Hg4CdMgS6 in Cm / HSE06 (remark: doubtful: it includes the strain energy of another functional's geometry) / energy of mixing from CdHg2S3 and MgHg2S3 in the Cmc21 structure: 1.036 meV/atom